First-principles data

free-standing (-111) slab of monoclinic (P21/c) HfO2 with 5 cation layers, 4 O removed per 44 Å² of each surface, with 2 F added in place of each by LDA on r2SCAN+rVV10 geometries (remark: not checked against measurements) => surface energy (mean of both faces, relative to the crystal and free HF and H2O at 0 K) -1.1 J m-2, total energy referenced to the monoclinic (P21/c) bulk crystal and isolated HF and H2O at T = 0 K -303.8 meV per cation, oxygen-to-fluorine substitution energy of the bare film per O replaced by 2 F (reactant HF, byproduct H2O, negative if favorable) -1.709 eV, size of the vacuum-level shift from one face to the other 0.00 eV
trigonal Ni2Al3 in P-3m1, #164, (0001) slab, outer planes as cut: Ni/Al/Ni/Al at depths of 0.0/0.7/1.4/2.4 Å, axes: 4.0 × 4.0 × 4.9 Å by r2SCAN+rVV10//rev-vdW-DF2 (remark: not checked against measurements) => surface energy (at mid-range chemical potentials) 3.4 J m-2
slab model of the orthorhombic Pca21 ZrO2 (010) surface (free-standing, 6 cation layers), polarization along c, HF adsorbed on both sides, 2 per side per 27 Å² surface cell by PBEsol on r2SCAN+rVV10 geometries (remark: not checked against measurements) => surface energy (mean of both faces, relative to the crystal and free HF at 0 K) -0.8 J m-2, E − E_ref (ref.: bulk monoclinic P21/c with isolated HF at 0 K) -160.4 meV per cation, polymorph energy of the bulk from which the slab was cut, measured from the monoclinic (P21/c) bulk 52.3 meV per cation, total-energy change on adsorption per HF added to the pristine slab (negative if stabilizing) -2.068 eV
a free-standing (101) film of 8 cation layers cut from polar orthorhombic (Pca21) Hf0.5Zr0.5O2, polar axis c, Hf and Zr in alternate planes, with 1 × (O replaced by N on the positive face and H⁺ added on the negative face) per 37 Å² cell by LDA on r2SCAN+rVV10 geometries (remark: not checked against measurements) => surface energy (mean of both faces, relative to the crystal and free NH3 and H2O at 0 K) 2.2 J m-2, total energy referenced to the monoclinic (P21/c) bulk crystal and isolated NH3 and H2O at T = 0 K 668.4 meV per cation, polymorph energy of the bulk from which the slab was cut, measured from the monoclinic (P21/c) bulk 43.3 meV per cation, ΔE_rxn per surface charge pair for bare slab + NH3 → modified slab + H2O 0.558 eV